Computed values

* polar orthorhombic Hf0.5Zr0.5O2 (space group 29) with cation-site Pb at 6.25% and compensating O vacancies on 3.12% of the O sublattice, stress-free, one quasi-random Hf15Zr15Pb2O62 cell, uniform polarization reversal with oxygen crossing the cation planes, through Pbcm: LDA (remark: not checked against measurements) energy barrier for polarization reversal 127.1 meV per formula unit, total energy change on polarization reversal with the dopant configuration frozen 1.0 meV per formula unit, half the switched polarization along c 63.1 μC/cm2